Calculated properties

Formula	Symmetry	Theory	Shear modulus μ [GPa]	Elastic modulus [GPa]
Bi₂NiRh	P-3m1	r2SCAN	42	112
InPdTb	P-62m	r2SCAN+rVV10	31	85
B₈C₃₁Cu₈N₃₂Pd	P1	r2SCAN	7	22
Al₂CaNi₃	P6/mmm	r2SCAN	71	178
BiPd₂S₂Sb	P2₁	r2SCAN+rVV10	36	95
Cu₂SSe₂Si	Cmc2₁	r2SCAN+rVV10	34	90
C₂Lu₂Re	Pnma	r2SCAN	92	226
Ag₄CdMg₈	I4/mmm	r2SCAN	30	76